Computed values

When a strontium–titanium defect pair (Sr$_{Hf}$–Ti$_{Hf}$) in o-hafnium oxide (No. 29) (minimum-energy configuration at every charge state) is calculated with HSE06 (remark: the pair may not be bound; not checked against measurements), the transition level (3-/4-) above E$_{v}$ is 5.70 eV, the pressure coefficient of the (-3/-4) transition level relative to the valence band maximum is 27 meV/GPa and the d(E$_{C}$ − E$_{T}$)/dp, -3/-4 level is -19 meV/GPa.